Crystal & Case & Functional & Remark & Isotropic B-11 hyperfine coupling of the atom with the most spin (charge state 0) [MHz] \\
\hline
near-interfacial B atom occupying one C site in a stack of SiO2 on the polar planes of 4H-SiC & 1.3 Å into the 4H-SiC from interface 1, the Si face, (0001), of 4H-SiC against SiO2, at a site bonded to 4 Si & HSE06 & one site in one model; this method missed its lab check & 6.3 \\